Simulation summary

We ran PBE on a neutral Se-on-Ta antisite in WTaS3Se (P3m1) (24-atom cell, from the pure elements) (remark: doubtful: it includes the strain energy of another functional's geometry) and found that its E_form is 5.3 eV. We ran SCAN on the (10-10) surface of trigonal HfS6Zr2 (No. 164) (8.1 Å thick film) and found that its VBM depth below vacuum is 6.8 eV. We ran PBEsol on the (10-10) surface of wurtzite GaAs (P63mc) (10.5 Å film) and found that its VBM depth below vacuum is 5.0 eV. In experiments on GaAs (F-43m), the ionisation energy is 5.47 eV (vacuum-cleaved surface). When a sheet of Al3In2GaSe6 is calculated with HSE03 (remark: doubtful), the VBM depth below vacuum is 6.2 eV.